Computed values

crystal & symmetry & case & functional & surface energy γ [J/m^2] \\
\hline
monoclinic Ti₅N₂ & C2/c, monoclinic & (310) facet & PBEsol & 2.53 \\